Computed values

According to DFT-LDA, InAlPSb (space group P21/m, monoclinic) (+1% biaxial strain in the (001) plane) has a density of states within about 0.2 eV of the Fermi level of 0.339 states/eV per atom.